{"compound": "W3MoSe2S6", "space_group": "P63/mmc", "method": "r²SCAN+rVV10", "bulk modulus [GPa]": 57}
{"compound": "LaNiZn", "space_group": "C2/m", "method": "r²SCAN", "bulk modulus [GPa]": 61}